DFT results

formula, symmetry, system, method, valence band maximum below the vacuum level [eV], lab value
CsBiF6, R-3, "(11-20) surface, 12.4 Å film", r2SCAN+rVV10, 10.0, -
Sc2AlIn3N6, C2/m, "(010) surface, 9.5 Å film", DFT-LDA, 4.3, -
Ge4H, -, free-standing 2D crystal, r2SCAN meta-GGA, 4.5, -
(10-10)-oriented wurtzite CdTe surface, "P63mc, hexagonal", d_slab = 11.9 Å, DFT (PBEsol), 5.3, CdTe (F-43m): ionisation energy 5.8 eV
gray As, R-3m, "sheet, 2 layers", rev-vdW-DF2, 4.5, -
LiOH, P4/nmm, "sheet, 4 layers", r2SCAN+D4, 5.2, -
(110)-oriented B1 PbTe surface, -, d_slab = 9.1 Å, DFT (PBE), 4.5, PbTe (Fm-3m): ionisation energy 5 eV (sum of gap and electron affinity)
(100)-oriented Cd2ZnS2Se surface, "I-4m2, tetragonal", d_slab = 8.1 Å, HSE06@PBE, 6.3, -